Computed values

amorphous SiO2 with 4.1 OH per nm², reaction O-H* + MoCl5 → O-MoCl4* + HCl at a full inhibitor layer of CF3COOH (bound by CF3COOH + OH* → C2O2F3* + H2O; 3.4 per nm²), less one molecule per cell,, 1.45 nm² cell / r2SCAN+rVV10 (remark: one patch of a glass that a learned potential made; the slab has a lower form) / atoms-in-molecules (AIM) charge of the reacting O atom at the transition state -1.39 e / atoms-in-molecules (AIM) charge of the reacting H atom at the transition state 0.51 e / atoms-in-molecules (AIM) charge of the reacting Mo atom at the transition state 2.19 e / atoms-in-molecules (AIM) charge of the reacting Cl atom at the transition state -0.46 e